Computed values

compound & space group & case & functional & remark & result \\
\hline
LiOH & P4/nmm & under biaxial strain of -2% in the (001) plane & r²SCAN+D4 & - & orientationally averaged effective hole mass (harmonic average) 1.848 m₀; elastic strain energy 2.187 meV atom⁻¹; average in-plane normal stress (+ tensile, − compressive) -1.797 GPa \\
TaWAs2Cl2 & P-6m2 & at 4 GPa & PBE+D3(BJ) & - & cell volume per atom 17 Å^3/atom \\
CsCl-type CsAu & - & - & DFT-LDA & - & electron band mass 0.24 m₀ \\
Sc4Y3N7 & Cm & - & DFT (PBE) & doubtful: it includes the strain energy of another functional's geometry & formation energy from the elements -1.8 eV/atom \\
ordered Ge0.1Si0.9 & I-4m2 & - & HSEsol & - & calculated minimum direct band gap 1.037 eV \\
MoAs & P63/mmc & - & SevenNet-0 (machine-learned potential) & - & cell volume per atom 16 Å^3/atom \\
ordered WSe1.25Te0.75 & P3m1 & under uniaxial strain of -1.5% in the [1-100] direction, other dimensions fixed & PBE+D3(BJ) & - & average nearest-neighbor distance 2.588 angstrom; shortest bond length from Te to its first coordination sphere 2.691 angstrom; maximum first-shell Te–neighbour separation r_max 2.707 angstrom \\
Sc5AlN6 & R3 & - & MACE-MPA-0 (machine-learned potential) & doubtful; without LO-TO splitting & maximum zone-center phonon frequency (no LO-TO splitting) 559 cm-1 \\
V6BC3 & Amm2 & - & DFT (PBEsol) & - & formation energy from the elements -0.6 eV/atom \\
layered LiCoO2 & R-3m & - & DFT (PBEsol) & - & electron band mass 1.52 m₀ \\
B2NP & Pmm2 & - & DFT-LDA & - & electron band mass 0.57 m₀ \\
KSbSe2 & P2/c & - & PET-MAD-S 1.6 (machine-learned potential) & - & lowest Γ-point phonon frequency excluding acoustic modes (imaginary reported as negative) 23.65 cm-1 \\
PtCu3Sn4 & P2/m & under biaxial strain of -1% in the (010) plane & DFT-LDA & - & cell volume per atom 18 Å^3/atom \\
Rb2Se3 & Cmc21 & -0.75% uniaxial strain along [010] & DFT (PBEsol) & - & electron band mass 0.50 m₀ \\
ThCr2Si2-type LaNi2As2 & - & - & DFT (PBE) & - & cell volume per atom 18 Å^3/atom \\
Ta5C2N3 & R-3m & - & DFT (PBE) & - & cell volume per atom 11 Å^3/atom \\
TaVO5 & P21/m & under biaxial strain of +1.2% in the (001) plane & DFT (PBEsol) & - & calculated minimum direct band gap 1.759 eV \\
Hf3Ti2Ga3 & P63/mcm & under biaxial strain of +1.2% in the (0001) plane & r2SCAN meta-GGA & - & elastic strain energy 4.827 meV atom⁻¹; average in-plane normal stress (+ tensile, − compressive) 3.730 GPa \\
scheelite-type ThGeO4 & - & under biaxial strain of -1.5% in the (001) plane & HSE03 & - & calculated minimum direct band gap 5.941 eV \\
α-LaC2 & - & -0.8% strain applied along the [001] axis & r2SCAN meta-GGA & - & DOS near EF (about ±0.2 eV) 0.323 states/eV per atom; ⟨vF⟩ 7.615 10⁵ m/s; elastic strain energy 1.209 meV atom⁻¹; σ_uniaxial (tensile > 0) -2.956 GPa \\
Li3In & Fm-3m & - & DFT (PBEsol) & - & crystallographic density Dx 3.176 g cm⁻³; average nearest-neighbor distance 2.845 angstrom; a-axis length 6.571 angstrom; average nearest-neighbor distance at the 8-coordinate In site 2.845 angstrom \\
Bi2Sb2S3Te3 & Cm & +0.75% uniaxial strain along [010] & PBE+D3(BJ) & - & elastic strain energy 0.292 meV atom⁻¹; σ_uniaxial (tensile > 0) 0.447 GPa \\
Ta2F & C2/m & - & LAK & - & DOS near EF (about ±0.2 eV) 0.538 states/eV per atom; ⟨vF⟩ 5.376 10⁵ m/s \\
ordered ZnS0.5Se0.5 & P3m1 & under biaxial strain of -4.5% in the (0001) plane & DFT (PBEsol) & - & cell volume per atom 20 Å^3/atom \\